DFT results

| Formula | Case | Theory | Remark | Result |
|---|---|---|---|---|
| Al₂SiO₅ in non-crystalline form | reaction Al-O + HBr → Al-Br + H-O of one molecule with one Al-O bond, single typical site: bond length 1.91 Å, Al under attack with 6 O neighbors, departing O with 3 Al neighbors and angles to the bond of 95° and 164° | r²SCAN+rVV10 | a learned potential made the glass; other bonds change too; the molecule falls apart with no barrier | ΔE_ZPE for the reaction (starting from the free gas and the empty glass) 0.19 eV |
| Al in place of Mo at the coincidence heterointerface of tetragonal MoSi₂(110) and pure Ru(0001) | A = 1.24 nm² per solute, coincidence lattice of 7:19 surface meshes, azimuthal rotation 4.2°, Ru strained by 1.6% and 1.3% | r²SCAN | this method missed its lab check; an idealized interface, with no sites tried inside the Ru; a lower structure may exist; a lower, rearranged form isn't counted; the conductor would break within itself first | ΔW_sep per solute atom (Rice-Wang), solute on the MoSi₂ fracture surface, negative for embrittlement -0.85 eV; ΔW_sep (solute on the MoSi₂ fracture surface) -0.11 J/m2 |